Calculated properties

compound & symmetry & theory & result \\
\hline
CaNTe & P21/c, no. 14 & r2SCAN+rVV10 & elastic tensor component C11 32.3 GPa; elastic tensor component C12 6.3 GPa; elastic tensor component C13 9.6 GPa; elastic tensor component C22 63.6 GPa; elastic tensor component C23 26.7 GPa; elastic tensor component C33 61.8 GPa \\
ZnGa2Al3 & P-1, no. 2 & r²SCAN & elastic tensor component C11 104 GPa; elastic tensor component C12 62.5 GPa; elastic tensor component C13 66.3 GPa; elastic tensor component C22 105 GPa; elastic tensor component C23 68.7 GPa; elastic tensor component C33 100 GPa \\
YAuGa6 & P4/mmm, no. 123 & r²SCAN & elastic tensor component C11 92.4 GPa; elastic tensor component C12 88.9 GPa; elastic tensor component C13 67.2 GPa; elastic tensor component C33 134 GPa; elastic tensor component C44 34.9 GPa; elastic tensor component C66 23.8 GPa \\
MgV2O4 & C2/c & r2SCAN+U & elastic tensor component C46 0.1 GPa \\